{"compound": "BaHf/amorphous HfSiO4 stack", "method": "r2SCAN", "remark": "a learned potential made the glass; this method failed a lab check: effective work function on HfO₂", "EWF [eV]": 3.59}
{"compound": "AuBa/amorphous HfO2 stack", "method": "r2SCAN", "remark": "a learned potential made the glass; this method failed a lab check: effective work function on HfO₂", "EWF [eV]": 3.28}
{"compound": "AgHf/amorphous Al2O3 stack", "method": "r2SCAN", "remark": "a learned potential made the glass; this method failed a lab check: effective work function on HfO₂", "EWF [eV]": 3.82}
{"compound": "AuV on amorphous ZrO2", "method": "r2SCAN", "remark": "a learned potential made the glass; this method failed a lab check: effective work function on HfO₂", "EWF [eV]": 4.21}
{"compound": "Ni3Al on amorphous HfO2", "method": "r2SCAN", "remark": "a learned potential made the glass; this method failed a lab check: effective work function on HfO₂", "EWF [eV]": 4.02}
{"compound": "PtTl/amorphous HfO2 stack", "method": "r2SCAN", "remark": "a learned potential made the glass; this method failed a lab check: effective work function on HfO₂", "EWF [eV]": 4.24}
{"compound": "LaPt/amorphous ZrO2 stack", "method": "r2SCAN", "remark": "a learned potential made the glass; this method failed a lab check: effective work function on HfO₂", "EWF [eV]": 3.49}
{"compound": "CaNi/amorphous SiO2 stack", "method": "r2SCAN", "remark": "a learned potential made the glass", "EWF [eV]": 3.13, "work function Φ of the detached electrode [eV]": 2.66, "work of adhesion W_ad for rigid separation [J/m^2]": 2.23}
{"compound": "HfNi/amorphous HfO2 stack", "method": "r2SCAN", "remark": "a learned potential made the glass; this method failed a lab check: effective work function on HfO₂", "EWF [eV]": 3.49}
{"compound": "AuW/amorphous HfO2 stack", "method": "r2SCAN", "remark": "a learned potential made the glass; this method failed a lab check: effective work function on HfO₂", "EWF [eV]": 4.49}
{"compound": "TaY/amorphous HfO2 stack", "method": "r2SCAN", "remark": "a learned potential made the glass; this method failed a lab check: effective work function on HfO₂", "EWF [eV]": 3.31}
{"compound": "Al3Ca on amorphous HfO2", "method": "r2SCAN", "remark": "a learned potential made the glass; this method failed a lab check: effective work function on HfO₂", "EWF [eV]": 3.23}